With r2SCAN meta-GGA, we obtain for a neutral O vacancy in La8ScTi3Ru4O24 (space group P-1) (O-rich) an energy of formation of 4.80 eV.
With r2SCAN meta-GGA, we obtain for neutral V_O in neodymium titanium oxide (Nd2Ti2O7) (space group #227) (O-rich) an energy of formation of 6.02 eV.
With r2SCAN meta-GGA, we obtain for a neutral Ni vacancy in W3Ni4Pd4 (space group C2/m) (Ni-rich) an energy of formation of 1.94 eV.
Calculations on a neutral Pt vacancy in Mg24Pt16Zn9 (space group R3m) (Pt-rich) with r2SCAN meta-GGA yield an energy of formation of 2.34 eV.
Calculations on a neutral Pt vacancy in Li2ThPt3 (space group P6/mmm) (Pt-rich) with r2SCAN meta-GGA yield an energy of formation of 2.73 eV.
Calculations on neutral V_Te in Ba4GeTe2 (space group #55) (Te-rich) with r2SCAN+rVV10 yield an energy of formation of 4.61 eV.
Calculations on a neutral O vacancy in LaIr2O6 (space group P-31m) (O-rich) with r2SCAN meta-GGA yield an energy of formation of 3.23 eV.
With r2SCAN+rVV10, we obtain for neutral V_Te in Ge3MoTe3O2F16 (space group #5) (Te-rich) an energy of formation of 1.73 eV.
With r2SCAN meta-GGA, we obtain for a neutral O vacancy in Ru2Ta3O10 (space group P42/mnm) (O-rich) an energy of formation of 4.47 eV.
Calculations on neutral V_Ti in potassium titanium chloride (K2TiCl4) (space group #55) (Ti-rich) with r2SCAN+U yield an energy of formation of 2.12 eV.
Calculations on a neutral Be vacancy in MgBeTe2 (space group I-42d) (Be-rich) with r2SCAN meta-GGA yield an energy of formation of 2.77 eV.
With r2SCAN meta-GGA, we obtain for a neutral Ti vacancy in Hf8Ti25Si15 (space group I422) (Ti-rich) an energy of formation of -0.57 eV.
Calculations on a neutral Fe vacancy in LiFe2Ir4Ga (space group P4/mmm) (Fe-rich) with r2SCAN meta-GGA yield an energy of formation of 2.68 eV.
With r2SCAN meta-GGA, we obtain for neutral V_O in Ba2PbSi2O6(SO4) (space group #62) (O-rich) an energy of formation of 3.10 eV.
Calculations on neutral V_As in RhAsSe (space group #4) (As-rich) with r2SCAN+rVV10 yield an energy of formation of 2.97 eV.
With r2SCAN+rVV10, we obtain for neutral Vac_O in alpha-V2O5 (space group #59) (O-rich) an energy of formation of 2.06 eV.
Calculations on neutral V_Cd in barium magnesium cadmium telluride (BaMgCdTe3) (space group #63) (Cd-rich) with r2SCAN meta-GGA yield an energy of formation of 1.56 eV.
Calculations on neutral V_S in Ca10As2S7 (space group #36) (S-rich) with r2SCAN meta-GGA yield an energy of formation of 5.26 eV.
With r2SCAN meta-GGA, we obtain for neutral V_N in SrB5C2N3 (space group #63) (N-rich) an energy of formation of 6.19 eV.
Calculations on neutral V_Ag in Ag2Te2Se (space group #166) (Ag-rich) with r2SCAN+rVV10 yield an energy of formation of 0.37 eV.
With r2SCAN meta-GGA, we obtain for neutral V_O in copper niobium oxide (CuNb3O8) (space group #14) (O-rich) an energy of formation of 4.76 eV.
Calculations on neutral V_Al in tungsten aluminum boride (W2AlB2) (space group #127) (Al-rich) with r2SCAN meta-GGA yield an energy of formation of 2.52 eV.
Calculations on neutral V_Zn in zinc beryllium telluride (ZnBe3Te4) (space group #156) (Zn-rich) with r2SCAN+rVV10 yield an energy of formation of 1.19 eV.
With r2SCAN+rVV10, we obtain for neutral V_Te in AgGe3Te4 (space group #6) (Te-rich) an energy of formation of 1.42 eV.